Simulation summary

## Co (space group Fm-3m, #225), Ti_Co-C_i pair, 108-site supercell, 3.92 Å apart, sharing 1 host neighbour, C beside 6 Co
DFT (r2SCAN) results
shortest C-Co distance: 1.85 Å

## C at the Si site of the Σ9 (221) symmetric tilt grain boundary about [1-10] in fluorite CoSi2, 2.36 solute atoms per nm²
DFT (r2SCAN) results
shortest C-Co distance: 1.96 Å
shortest C-Si distance: 2.01 Å
Bader charge of the C solute: -1.54 e
expansion normal to the boundary, relative to the clean one: -0.16 Å